Calculated properties

## rhombohedral Cu$_{4}$Ni$_{2}$Sn$_{3}$Sb$_{3}$ (copper nickel tin antimonide) (R32)
HISS results
volume: 18.0 Å³/atom

## Zn3InGaS6 (R3m)
GAM results
remark: doubtful: the cells may differ in a second way, such as a distortion that only some of them made, so their differences needn't come from the stated change
formation energy: -0.53 eV/atom

## monoclinic Ru-Pt-Al compound RuPt$_{5}$Al$_{6}$ (C2/m)
DFT-PBEsol results
remark: doubtful: it relaxed to a cell whose proportions differ from the given one's by over 8%
density of states within about 0.4 eV of the Fermi level: 0.347 states/eV per atom
shear modulus (Hill average): 57.83 GPa
Young's modulus (Hill average): 157.8 GPa
highest zone-centre vibration of the computed cell: 368.9 cm⁻¹
energy of mixing from RuAl and PtAl in the Pm-3m structure: -42.93 meV/atom
Poisson's ratio (Hill average): 0.364

## orthorhombic La-Cu-Zn-Hg compound La$_{2}$Cu$_{4}$Zn$_{3}$Hg (C222)
DFT-r2SCAN results
bulk modulus: 82 GPa